Q: What does rev-vdW-DF2 give for the reaction Ru(PhEt)(chd)* → Ru(chd)* + PhEt* on Ru(10-15) (PhEt: ethylbenzene, chd: 1,3-cyclohexadiene) (remark: this method missed its lab check; a bond is so stretched that an adsorbate may be little more than its pieces; the barrier may be too low, as DFT didn't follow the whole path)?
A: The activation energy from the adsorbed reactant is 0.14 eV.

Task: estimate the rev-vdW-DF2 result for H loss from cyclo[C(CHC)CHCHCHCH]* to the surface, giving cyclo[C(CC)CHCHCHCH]* + H*, on Mo(110) (remark: this method missed its lab check).
Answer: activation energy from the adsorbed reactant 0.79 eV

Q: What does optB88-vdW//rev-vdW-DF2 give for the elementary step *Ti(NH3)F2 → *Ti(NH2)(HF)F on the N/Ti-terminated (100) surface of TiN (remark: the same calculation in rev-vdW-DF2 missed its lab check; probably too high; only an estimate, as no saddle converged)?
A: The activation energy from the adsorbed reactant is 2.25 eV.

Task: estimate the optB88-vdW//rev-vdW-DF2 result for CH3NCH(ads) → CH2NCH(ads) + H(ads) on IrAl(110) with mixed Al/Ir termination (remark: the same calculation in rev-vdW-DF2 missed its lab check).
Answer: activation energy from the adsorbed reactant 1.07 eV

Q: What does optB88-vdW//rev-vdW-DF2 give for Rh(CH3)(PF3)2(ads) → Rh(PF3)2(ads) + CH3(ads) on Rh(111) (remark: the same calculation in rev-vdW-DF2 missed its lab check; DFT didn't follow the whole path)?
A: The activation energy from the adsorbed reactant is 0.23 eV.

Task: estimate the optB88-vdW//rev-vdW-DF2 result for loss of one O atom from adsorbed MoO2Cl2 to the surface, forming MoOCl2* and O*, on Si-terminated MoSi2(112) in the tetragonal phase (remark: the same calculation in rev-vdW-DF2 missed its lab check).
Answer: activation energy from the adsorbed reactant 0.47 eV and Ea,app (from the gas-phase reactant) -2.55 eV

Q: What does optB88-vdW//rev-vdW-DF2 give for the reaction SiClI3* → SiI3* + Cl* on Si-terminated ZrSi2(021) (axes c < a < b) (remark: the same calculation in rev-vdW-DF2 missed its lab check; the path may rise further; only an estimate, as no saddle converged; the top lies below the separated reactants or products)?
A: The activation energy from the adsorbed reactant is -0.07 eV and the Ea,app (from the gas-phase reactant) is -1.01 eV.

Task: estimate the rev-vdW-DF2 result for the reaction SiI3N(C(CH3)(NCH(CH3)2))(CH(CH3)2)* → iPr-amd* + SiI3* on Co/Si-terminated CoSi(100) (iPr-amd: N,N'-diisopropylacetamidinate) (remark: this method missed its lab check; an adsorbate has partly split; a lower, chelated state may have been missed; only an estimate, as no saddle converged).
Answer: activation energy from the adsorbed reactant 1.87 eV